A two-dimensional (2D) nanosheet of PtClBr was studied in LDA, where its mean density of states in a window of roughly ±0.2 eV centred on EF equals 2.026 states/eV per atom.
A sheet of HfSeTe (two layers, parallel, Te over Hf) was studied in PBE+D3(BJ), where its mean density of states in a window of roughly ±0.2 eV centred on EF equals 0.216 states/eV per atom and its binding energy per unit area between the two layers equals 0.389 J/m2.
Within PBE+D3(BJ), a two-dimensional (2D) nanosheet of TaS2 (2L, θ = 180°, S atop Ta) is found to have a mean density of states in a window of roughly ±0.2 eV centred on EF of 0.745 states/eV per atom and a binding energy per unit area between the two layers of 0.507 J/m2.
Within r2SCAN+D3(BJ), a sheet of InBiPBr (two layers, turned 180°, Bi over P) (remark: doubtful) is found to have a mean density of states in a window of roughly ±0.2 eV centred on EF of 0.189 states/eV per atom.